orthorhombic Ca2Rh2AsP (Pmc2_1) / DFT (r2SCAN) / average QTAIM charge of Ca 1.43 e / average QTAIM charge of Rh -0.71 e / average QTAIM charge of As -0.97 e / average QTAIM charge of P -0.46 e
Ti2CrNi (Fm-3m) / DFT (r2SCAN) / interband imaginary permittivity ε″ at 3 eV 22 / interband imaginary permittivity ε″ at 5 eV 10